Calculated properties

Formula  Symmetry  Case  Functional  Remark  Result
monolayer boron phosphide on a polar monolayer of α-In2Se3-type Ga2S3  -  2×2 on √3×√3 cells, rotated by 30°, the polar layer strained to fit, the polar layer's dipole away from boron phosphide, which lies on its sixfold side  rev-vdW-DF2  not checked against measurements; rough, as the gap is nearly or fully closed  valence band edge referenced to the upper vacuum level -5.355 eV; conduction band edge E_c relative to the vacuum level on the upper side -5.335 eV
amorphous mixed oxide of indium, gallium and zinc in the atomic proportions 2:1:1  -  O atom (bonded to 2 In, 1 Ga and 1 Zn; 3.03 Å from the defect) at an O vacancy holding two H (charge +2; as one H on metal and a hydroxyl; the missing O was bonded to 1 In, 2 Ga and 1 Zn; nearest metals Ga at 1.7 Å, Zn at 2.0 Å, In at 2.2 Å, Ga at 2.9 Å and In at 3.8 Å)  LAK on r2SCAN geometries  such values missed their lab check; a learned potential made the glass; the sign means little, as η is near 1  C_Q(¹⁷O) -2.05 MHz
face-centered cubic platinum  -  platinum-vacancy-assisted migration of platinum-site germanium, path: the lowest for long-range travel  RPBE  the same calculation in PBEsol missed its lab check  lowest eigenvalue of the saddle-point elastic dipole tensor relative to the orientation-averaged ground state (positive for lattice expansion) 2.1 eV; intermediate principal value of the saddle-point elastic dipole tensor relative to the orientation-averaged ground state (positive = expansive) 2.1 eV; maximum eigenvalue of the elastic dipole difference P_saddle − ⟨P_gs⟩, with ⟨ ⟩ the average over orientations (positive = expansive) 7.6 eV
clean α-Al2O3(0001) surface  -  ordered monolayer of the carboxylic acid C8H8O2 (R-COOH → RCOO* + H*, R = benzyl, H* on a surface anion), molecules packed at 3.41 per nm², 2 to a cell  r2SCAN+rVV10 on rev-vdW-DF2 geometries  not checked against measurements  reaction energy per molecule relative to the uncoated surface and gas-phase molecules (negative = favorable) -2.89 eV
amorphous In-Zn oxide (In:Zn = 1:1)  -  Zn atom (bonded to 4 O; 2.58 Å from the defect) at interstitial H (charge -1; as a hydroxyl; nearest metals In at 2.6 Å, Zn at 2.6 Å, In at 2.6 Å, In at 2.9 Å and Zn at 2.9 Å)  DFT-r2SCAN  not checked against measurements; a learned potential made the glass; metals trap two of the electrons, and in HSE06 such forms are almost never as stable as charge +1; includes a lasting rearrangement of the glass; without the cell's charged background, about 0.2 eV higher per unit of positive charge; with the core hole its sign may differ  Zn 1s binding energy shift in the initial-state approximation, relative to the Zn mean in the pristine film 0.12 eV; Zn 1s binding energy shift without final-state effects, relative to the same atom in the absence of the defect 0.10 eV
the reaction SiH3CH3* → SiH2CH3* + H* on Si-terminated C54-TiSi2(111) precovered with 3.9 (Cp) per nm²  -  1.82 nm² cell  harmonic transition-state theory on RPBE//rev-vdW-DF2  the layer has a lower arrangement that the search missed; the reactant is unbound in this method, so this means little  decadic logarithm of the forward rate coefficient in s⁻¹ at 200 °C -8.3; decadic logarithm of the forward rate coefficient in s⁻¹ at 300 °C -5.0; decadic logarithm of the forward rate coefficient in s⁻¹ at 400 °C -2.7
F-precovered Ru(0001) (11.8 F per nm²) with adsorbed C2H5  -  periodic surface cell of 1.02 square nanometres  r2SCAN+rVV10//rev-vdW-DF2  the same calculation in rev-vdW-DF2 missed its lab check on clean surfaces; the layer rearranges into a higher form than its reference, and a lower one may exist  formation energy ΔE_f with respect to gaseous CH4 and H2 1.50 eV; weakening of adsorption relative to the clean surface (positive if weaker) 0.79 eV
hydroxylated α-cristobalite SiO2(101) with 4.9 single silanols per nm²  -  reaction O-MoCl4* + H2O2 → O-MoCl3(OOH)* + HCl (co-reactant's ligand exchange; following O-H* + MoCl5 → O-MoCl4* + HCl; the grafted Mo is bonded to one O of the surface), 1.63 nm² simulation cell  RPBE//r2SCAN+rVV10  not checked against measurements  adsorption energy before reaction (negative if bound) -0.22 eV; energy change from the separated reactants to the separated products, at the energetically preferred site found -0.05 eV
monoclinic hafnium oxide  P21/c, #14  barium–vacancy complex (Ba_Hf–v_O), most stable geometry for each charge state  DD-r2SCAN  not checked against measurements  algebraically smallest eigenvalue of P_ij, the elastic dipole tensor, in the 0 charge state (positive if the crystal expands) 7.4 eV; intermediate principal elastic dipole component, charge 0 (sign convention: positive = expansive) 11.6 eV; largest principal value of the elastic dipole tensor in charge state 0 (positive for lattice expansion) 22.1 eV
Si self-diffusion along the Σ11 (113)[1-10] symmetric tilt grain boundary in diamond-cubic Si  -  q = 0  DFT-PBEsol  not checked against measurements  Q ∥ [1-10] (incl. any defect formation) 2.28 eV; Q ∥ [33-2] (incl. any defect formation) 2.44 eV
tetragonal zirconium silicate  I41/amd, #141  vacancy–hydrogen complex (v_O–H_i), charge state -3  DFT-r2SCAN  such values missed their lab check  initial-state O 1s core-level shift ΔE_B with respect to the perfect crystal for the atom at 2.3 Å from the defect centre -1.23 eV; initial-state O 1s core-level shift ΔE_B with respect to the perfect crystal for the atom at 2.5 Å from the defect centre -0.95 eV; oxygen 1s initial-state core-level shift (CLS) in binding energy with respect to the pristine crystal, for the one atom with the lower value among 2 inequivalent types 2.6 Å from the center of the defect -1.25 eV; O 1s BE(defective) − BE(pristine), initial state only, single atom, higher-valued of 2 kinds of site at 2.6 Å from the defect centre -0.95 eV; initial-state O 1s core-level shift ΔE_B with respect to the perfect crystal for the atom at 2.7 Å from the defect centre -1.09 eV; oxygen 1s initial-state core-level shift (CLS) in binding energy with respect to the pristine crystal, for the one atom with the lower value among 2 inequivalent types 2.9 Å from the center of the defect -1.00 eV
zinc-blende AlAs  F-43m  C on As's site next to O on As's site, charge 0  DFT-r2SCAN  -  atoms-in-molecules (AIM) charge of one aluminum atom 1.9 Å from the defect's center 2.00 e; average partial charge from Bader analysis of 2 aluminum atoms 2.8 Å away from the defect center 2.08 e; average partial charge from Bader analysis of 2 aluminum atoms 2.9 Å away from the defect center 2.06 e; average partial charge from Bader analysis of 2 arsenic atoms 3.1 Å away from the defect center -1.95 e; average partial charge from Bader analysis of 2 arsenic atoms 3.5 Å away from the defect center -2.00 e; atoms-in-molecules (AIM) charge of one aluminum atom 3.8 Å from the defect's center 2.09 e
AlN(10-10) surface with each top-layer Al capped by one OH and each top-layer N by one H  -  gain peak (mostly the N-H stretch of weakly hydrogen-bonded NH bonded to three Al; the lower in wavenumber of 2 such) in the infrared difference spectrum (after less before, reacting groups only, field normal to the surface, 20 cm-1 line width) of the step O-H* + MoO2Cl2 → O-MoO2Cl* + HCl, slab model with a cell area of 0.9 nm²  r2SCAN+rVV10  the product may have lower forms  band position (harmonic approximation) 3348 cm-1
3C-silicon carbide  -  gold dopant on a silicon site (Au_Si), 3C polytype, charge +2, spin 1/2, about C3v symmetry, nucleus: C with 4 Si at 1.87 to 1.89 Å, 2.93 Å from the atom with the most spin, mean of 3 alike  DFT-HSE06  -  smallest-magnitude principal value of the ¹³C hyperfine tensor 6.68 MHz; intermediate-magnitude principal value of the ¹³C hyperfine tensor 6.81 MHz; ¹³C hyperfine principal value A_zz (largest in magnitude) 19.2 MHz; core-polarization contribution to the ¹³C isotropic hyperfine coupling constant -4.40 MHz
additional O atom in a-Ti60Ni40  -  one supercell, lowest-energy site, neighbors Ti 2.05, Ti 2.07, Ti 2.08, Ti 2.08, Ti 2.20, Ti 2.22 Å  DFT-r2SCAN  a learned potential made the glass  lowest of the three O vibrational frequencies with host atoms fixed 327 cm-1; frozen-host O vibrational frequency ν_2 (second of three in ascending order) 452 cm-1; O vibrational frequency (frozen host, highest of three modes) 474 cm-1
solution-phase equilibrium C2O4²⁻ + [Ce(C2O4)(H2O)6]²⁺ ⇌ [Ce(C2O4)2(H2O)5]⁰ + H2O (solvent: water)  -  ligand, in any protonation state: oxalate  PBE0-D3(BJ)/SMD//B3LYP-D4 with no outer waters  the same calculation in ωB97M-V/SMD missed its lab check; the method's mean absolute error on like measurements is 10.0 log units  log K for binding at 25 °C 18.6
amorphous-phase In2O3  -  reaction In-O + CH3OH → In-OCH3 + H-O of one molecule with one In-O bond, attack at the In of one InO6 unit, on a typical 2.16 Å bond whose leaving O is shared by 4 In at 100°, 110° and 127° to it  rev-vdW-DF2 on r2SCAN+rVV10 geometries  the same calculation in r2SCAN+rVV10 missed its lab check on reaction energies; a learned potential made the glass; other bonds change too; the search is unsure in glasses with a metal; the molecule falls apart with no barrier; includes a lasting rearrangement of the glass  energy of reaction from the separated gas molecule and glass, negative when energetically favored 3.72 eV
C  Fd-3m  Pt on C's site, net spin 3 μB at charge -1 and 2 μB at charge -2  DD-r2SCAN  -  (−1/−2) CTL above the VBM 5.45 eV; (−1/−2) CTL below the CBM 0.13 eV
a Ge dangling bond (backed by two Ge and one O) near the interface of SiO2 on Ge(001)  -  0.6 Å into the Ge from interface 1  DFT-HSE06  one site in one model; this method failed its lab check on Si and SiC  U_eff = E(q+1) + E(q−1) − 2E(q) at q = 0 -0.11 eV
beta-Ga2O3  C2/m  Mg on Ga's site next to interstitial Ga, charge +1, spin 1/2, on the Ga site with 6 O at a mean 2.00 Å, about C1 symmetry, nucleus: O with 4 Ga at 1.90 to 2.11 Å, 1.91 Å from the atom with the most spin  DFT-HSE06  this charge is never the stable one  net p-electron spin within the atom's projector augmented-wave sphere 0.046 electrons
iPrOH adsorbed on hydroxylated wurtzite ZnO(0001), with 5.6 bridging OH per nm²  -  coverage 0.92 per nm², reacted: split into C3H7O (on Zn) and H (on O), 1 O-H bond opened  r2SCAN+rVV10  not checked against measurements; the slab has an unscreened polarization field; other products may be lower  energy change on reactive adsorption of the gas-phase molecule (negative if exothermic) -1.48 eV
complex of one oxygen vacancy and 2 fluorine atoms near the interface of amorphous HfO2 on single-layer MoS2  -  d_int = 1.1 Å (in a-HfO2, from interface #1)  HSE06+D3(BJ)  one site in one model; the defect moves or rebonds away from this site; a lower structure may be missing; not checked against measurements  binding energy (positive if bound) relative to 2 free F atoms (Fermi level at the VBM of monolayer MoS2) 5.59 eV; binding energy (positive if bound) relative to 2 free F atoms (Fermi level at mid-gap of monolayer MoS2) 7.71 eV; binding energy (positive if bound) relative to 2 free F atoms (Fermi level at the CBM of monolayer MoS2) 9.83 eV
cubic magnesium aluminate  Fd-3m, #227  spinel structure, tensile strain along [110], other stress components free to relax  DFT-r2SCAN  -  transverse strain ε_⊥ orthogonal to [001] and the load under an applied tensile strain of 1% 0.1 %; transverse strain ε_⊥ orthogonal to [001] and the load under an applied tensile strain of 2.5% 0.2 %; transverse strain ε_⊥ orthogonal to [001] and the load under an applied tensile strain of 5% 0.4 %; transverse strain ε_⊥ orthogonal to [001] and the load under an applied tensile strain of 7.5% 0.7 %; transverse strain ε_⊥ orthogonal to [001] and the load under an applied tensile strain of 10% 1.0 %; transverse strain ε_⊥ orthogonal to [001] and the load under an applied tensile strain of 12.5% 1.2 %
tetragonal niobium trialuminide  I4/mmm, #139  D022 structure, [101] tensile loading, all other stress components relaxed to zero  RPBE  -  tensile stress (true) at 15% extension 19.2 GPa; tensile stress (true) at 16.5% extension 19.3 GPa; tensile stress (true) at 17.5% extension 19.2 GPa; tensile stress (true) at 18.8% extension 18.8 GPa; tensile stress (true) at 20% extension 18.3 GPa
SiMe3Cl adsorbed on GaN(10-10), with one OH on each top Ga and one H on each top N  -  associative (non-dissociative) adsorption at 1.01 nm⁻²  r2SCAN+rVV10  at best metastable, as a reacted form is lower in r2SCAN+rVV10  Bader charge on the adsorbate (net, positive for electron loss) 0.01 e; change in vacuum level on adsorption -0.54 eV
MoO2I2(a) → MoOI2(a) + O(a) on the Mo(110) surface with a preadsorbed zinc density of 14.3 atoms/nm²  -  periodic surface cell of 1.12 square nanometres  rev-vdW-DF2  this method missed its lab check on clean surfaces' barriers; DFT didn't follow the whole path  apparent activation energy relative to the gas-phase reactant -0.38 eV; transition-state destabilization relative to the clean surface, both energies referenced to the gas (positive = less stable) 5.48 eV
amorphous Ga-Zn-O with Ga:Zn = 2:1  -  O atom (bonded to 3 Ga; 2.71 Å from the defect) at an O vacancy with one H 2.2 Å away (charge -1; as H on metal; the missing O was bonded to 2 Ga and 1 Zn; the metals nearest to the vacant site are Ga at 1.2 Å, Zn at 1.9 Å, Ga at 2.4 Å, Ga at 2.7 Å and Zn at 3.1 Å)  DFT-r2SCAN  not checked against measurements; a learned potential made the glass; metals trap two of the electrons; without the cell's charged background, about 0.2 eV higher per unit of positive charge; with the core hole its sign may differ  O 1s binding energy shift in the initial-state approximation, relative to the O mean in the pristine film 0.81 eV; O 1s binding energy shift without final-state effects, relative to the same atom in the absence of the defect 0.36 eV
cubic ruthenium monosilicide  Pm-3m, #221  vacancy-mediated migration of molybdenum, replacing silicon, with a silicon-site vacancy as its partner  RPBE on r2SCAN geometries  not checked against measurements; an upper bound; activation energies built on it missed their lab check  migration barrier in all three dimensions 2.86 eV; E_saddle,max (solute hops) − E_min (solute–vacancy pair) 2.08 eV
fluorine-terminated m-HfO2(-111) with a F surface density of 18.3 nm⁻²  -  reaction Hf(OH)2* + F* + H2O(g) → Hf(OH)3* + HF(g) at a top Hf atom (originally bonded to 6 F; already out on the surface, 6.3 Å from its lattice site), restructured surface, 1.31 nm² supercell  RPBE//r2SCAN+rVV10  not checked against measurements; includes a rearrangement of the surface; the surface has many rebuilt forms, and lower ones may exist; the surface is metastable, as it has a lower form  ΔE_uptake of the ligand 0.20 eV
solid Lu(C15H26NSi)(C4H14NSi2)2 (C15H26NSi has SMILES Cc1c(C)c(C)[c-]([Si](C)(C)N2CCCC2)c1C, C4H14NSi2 has SMILES C[SiH](C)[N-][SiH](C)C)  -  molecular crystal, space group P21/c, Z = 4 in the primitive cell  r2SCAN+rVV10//rev-vdW-DF2  the same calculation in rev-vdW-DF2 missed its lab check on differences between like compounds  vibrationless sublimation energy Δ_subE at 0 K 168.6 kJ/mol; heat of sublimation at 298 K (approximated as static energy − 2RT) 163.7 kJ/mol
tetragonal titanium dioxide  I41/amd, #141  anatase, [110] tension, other stress components zero  DFT-r2SCAN  not checked against measurements; in r2SCAN an instability sets in before the peak  nominal tensile strain at the stress maximum 42.5 %
amorphous mixed oxide of indium, gallium and zinc in the atomic proportions 1:1:4  -  In atom (bonded to 6 O; to 5 O without the defect; 2.84 Å from the defect) at an O vacancy (charge +2; the missing O was bonded to 2 In and 2 Zn; nearest metals Zn at 2.2 Å, Zn at 2.2 Å, Ga at 2.7 Å, In at 2.8 Å and In at 2.9 Å)  DFT-r2SCAN  not checked against measurements; a learned potential made the glass; without the cell's charged background, about 0.2 eV higher per unit of positive charge; with the core hole its sign may differ  In 1s binding energy shift in the initial-state approximation, relative to the In mean in the pristine film 0.06 eV; In 1s binding energy shift without final-state effects, relative to the same atom in the absence of the defect 0.36 eV